Calculated properties

With optPBE-vdW, we obtain for an indium substitutional on titanium in tetragonal Ti2Ag (I4/mmm) (1 out of 18) a density of states within about 0.4 eV of the Fermi level of 0.851 states/eV per atom.
With OFR2, we obtain for Ti4GaN2 (Cmcm) a density of states within about 0.4 eV of the Fermi level of 0.471 states/eV per atom.
Calculations on an aluminum substitutional on indium in tetragonal PdZnIn4 (P4/mmm) (1 out of 16) with r2SCAN+SOC yield a density of states within about 0.4 eV of the Fermi level of 0.308 states/eV per atom.
With DFT (LDA), we obtain for tetragonal CdSnBi2 (I-42d) a density of states within about 0.4 eV of the Fermi level of 0.200 states/eV per atom.